First-principles data

AgSbTe in C2/m
functional: r2SCAN+rVV10
ε$_2$ at 3 eV excluding the intraband (Drude) term: 14
ε$_2$ at 5 eV excluding the intraband (Drude) term: 5.2

InP (indium phosphide) in P4$_2$/mnm, no. 136
functional: r2SCAN+rVV10
ρ$_{calc}$: 4.51 g/cm3
experimental value: InP (zincblende, F-43m): density 4.78 g/cm³

C7H3BaNO4 in C2/c
functional: r2SCAN+rVV10 shifted to the HSE06 gap
n (E ∥ b, λ = 589 nm): 1.70
refractive index at 589 nm in a direction 4° from the a axis: 1.83
n (λ = 589 nm, E nearly ⊥ ab): 1.93

Rh$_3$UB in Pm$\bar{3}$m, no. 221
functional: r2SCAN
mean atomic volume: 14.9 A^3/atom